Computed values

| Crystal | Symmetry | System | Theory | Remark | Result |
|---|---|---|---|---|---|
| orthorhombic strontium yttrium telluride SrY2Te4 | Cmcm | (010) surface, 14.2 Å thin film | DFT-PBEsol | - | E_surf 0.98 J/m2 |
| LaRhC2 | P41 | Ni substituting for Rh, 1 in 8 | DFT-PBEsol | - | calculated gap between the highest occupied and lowest unoccupied levels 0.000 eV |
| hexagonal barium aluminum germanide BaAlGe | P63/mmc | lanthanum-on-barium substitution (site 1 of 2), 1 out of 16 | DFT (r2SCAN) | - | substitution energy -0.30 eV |
| 2H-BaNiO3 | - | magnesium-on-nickel substitution, 1 out of 6 | r2SCAN+rVV10 | - | substitution energy -0.14 eV |
| Y8C2Bi3Sb | Amm2 | - | MACE-MPA-0 (machine-learned potential) | - | formation energy -0.73 eV per atom |
| monoclinic Ba4Se2IBr | P2/m | sulfur-on-selenium substitution (site 2 of 2), 1 out of 8 | DFT (r2SCAN) | - | substitution energy -0.16 eV |
| 1T-VSe2 | - | - | v2-sregTM | - | DOS near EF (about ±0.4 eV) 0.677 states/eV per atom; DOS spin polarization near EF 56.38 %; highest spin magnetic moment among all atomic sites 1.094 Bohr magnetons |
| tetragonal In6P5As | P-4m2 | sulfur-on-phosphorus substitution (site 2 of 3), 1 out of 10 | DFT (LDA) | doubtful: it includes the strain energy of another functional's geometry | substitution energy -0.06 eV |
| TiMnFe4 | F-43m | neutral Mn vacancy, 24-atom cell | DFT-PBEsol | doubtful | DOS near EF (about ±0.4 eV) 1.021 states/eV per atom; DOS spin polarization near EF 14.63 %; net magnetic moment of the simulation cell (spin only) 33.4 Bohr magnetons; highest spin magnetic moment among all atomic sites 3.256 Bohr magnetons |
| HfTiNi2Cu2In2 | P-4m2 | Tl substituting for In (site 1 of 2), 1 in 8 | DFT (r2SCAN) | - | DOS near EF (about ±0.4 eV) 0.452 states/eV per atom |
| orthorhombic nickel boride Ni3B | Cmcm | (100) surface, 4.1 Å thin film | HSEsol | - | WF 4.93 eV |
| tetragonal zirconium niobium nitride Zr4NbN4 | I4/m | (100) surface, 7.1 Å thin film | hybrid DFT (HSE06) | - | calculated band-gap energy 0.00 eV |
| cubic VZn7 intermetallic | Fm-3m | molybdenum-on-vanadium substitution, 1 out of 4 | r2SCAN-L | doubtful: it includes the strain energy of another functional's geometry | substitution energy -0.14 eV |
| AlGaBi2V4O16 | P1 | - | PBE0 | doubtful: it includes the strain energy of another functional's geometry | energy of mixing ΔE_mix (reference states: GaBiV2O8 and AlBiV2O8, both in space group P-1) 0.677 meV per atom |
| Pd9Au2Ag | P4/mmm | neutral Au vacancy, 24-atom cell | DFT (r2SCAN) | - | average outward relaxation of the first-neighbor shell around the defect -0.051 angstrom; maximum host-atom displacement 0.083 angstrom |
| trigonal rubidium chromium selenide RbCrSe2 | P-3m1 | (11-20) surface, 3.8 Å thin film | hybrid DFT (HSE06) | - | magnetization M 0.75 μB/atom |
| cubic MgPrNi4 intermetallic | F-43m | neutral magnesium on the nickel site, 24 atoms per supercell, pure elements as reference | PET-OMat-S (machine-learned potential) | - | formation enthalpy 0.66 eV |
| CdSn4Te5 | I4/m | (100) surface, 9.8 Å film | hybrid DFT (HSE06) | doubtful: it includes the strain energy of another functional's geometry | E_surf 0.20 J/m2 |
| hexagonal Ta4C2SbAs | P-6m2 | silicon-on-arsenic substitution, 1 out of 4 | DFT (r2SCAN) | - | DOS near EF (about ±0.4 eV) 0.348 states/eV per atom |
| monoclinic barium bismuth arsenide BaBi2As | C2/m | - | DFT (r2SCAN) | - | mass density 7.405 g/cm3; mean NN distance 2.887 angstrom; lattice parameter along the a axis 11.11 angstrom; b lattice parameter 8.527 angstrom; length of lattice vector c 6.546 angstrom; lattice parameter β (conventional cell) 114.2 deg |
| Cs4IrSO3 | Cm | - | DFT (LDA) | doubtful: the smearing may have much effect on the result | magnetization M 0.12 μB/atom |
| monoclinic Hf2N2O | P21/m | - | DFT (r2SCAN) | - | formation energy -2.37 eV per atom |
| tetragonal silver mercury thallium sulfide AgHg2TlS4 | I-42m | - | r2SCAN+rVV10+SOC | - | calculated gap between the highest occupied and lowest unoccupied levels 0.024 eV |
| tetragonal barium gold germanide BaAu3Ge | I4mm | (100) surface, 4.7 Å thin film | DFT-PBEsol | - | calculated band-gap energy 0.00 eV |
| rhombohedral ordered Ga0.875Al0.125P | R3m | zinc-on-gallium substitution (site 1 of 7), 1 out of 21 | DFT (r2SCAN) | - | lattice parameter along the a axis 3.857 angstrom; length of lattice vector c 75.49 angstrom; average nearest-neighbor distance at the 4-coordinate dopant site 2.351 angstrom; lattice volume change on a per-atom basis -0.155 % |
| tetragonal RuIr4 intermetallic | I4/m | - | DFT-PBEsol | - | DOS near EF (about ±0.2 eV) 0.877 states/eV per atom |
| YB | R-3m | Ga substituting for B, 1 in 14 | hybrid DFT (HSE06) | - | substitution energy 0.66 eV |
| tetragonal CoPt2Cu intermetallic | I4/mmm | (100) surface, 3.8 Å thin film | PBEsol+DMFT | - | largest long-lived d-shell local moment in the paramagnetic state 1.875 Bohr magnetons; max. instantaneous d moment 2.034 Bohr magnetons |
| monoclinic PtSbAs | P21/c | - | DFT (r2SCAN) | - | smallest interatomic separation 2.516 angstrom |
| Fe4P2O11 | P-1 | - | DFT-PBEsol | not the ground state | atomic volume 10.5 A^3/atom |
| orthorhombic AgRh3NiPt4 intermetallic | Fmm2 | - | PBEsol+DMFT | - | largest long-lived d-shell local moment in the paramagnetic state 0.418 Bohr magnetons; max. instantaneous d moment 1.303 Bohr magnetons; QP mass enhancement 1.341 |
| orthorhombic lanthanum platinum germanide LaPt2Ge | Pnma | (110) surface, 7.7 Å thin film | DFT (r2SCAN) | - | WF 3.62 eV |